Computed values

compound & symmetry & case & method & result \\
\hline
tetragonal CaNi31 & I4/mmm & - & DFT-r2SCAN & density 8.86 g/cm³; energy above competing phases 75 meV/atom; cohesive energy 4.51 eV/atom; states at Fermi level 1.23 per eV per atom \\
rhombohedral NaTbSe2 & R-3m & - & rev-vdW-DF2 & density 5.53 g/cm³; energy above competing phases -116 meV/atom \\
Ta16Ru48Be & P3m1 & no spin & DFT-r2SCAN & density 13.61 g/cm³; cohesive energy 6.59 eV/atom; states at Fermi level 0.935 per eV per atom \\
orthorhombic CaV4O6 & Cmcm & - & DFT-r2SCAN & density 4.97 g/cm³; energy above competing phases 4 meV/atom; cohesive energy 6.08 eV/atom \\
cubic AcAlO3 & Pm-3m & - & DFT-r2SCAN & density 8.70 g/cm³; energy above competing phases -112 meV/atom; cohesive energy 6.72 eV/atom \\
tetragonal In4SbSe3 & I4/mmm & - & r²SCAN+rVV10 & density 6.69 g/cm³; energy above competing phases 63 meV/atom; cohesive energy 3.16 eV/atom; states at Fermi level 0.34 per eV per atom \\
monoclinic Sr2V3O9 & Cc & - & r²SCAN+U & density 4.23 g/cm³; energy above competing phases -6 meV/atom \\
η-Nb3Cr3C & - & - & DFT-r2SCAN & density 7.81 g/cm³; energy above competing phases 139 meV/atom; cohesive energy 5.45 eV/atom; states at Fermi level 0.19 per eV per atom \\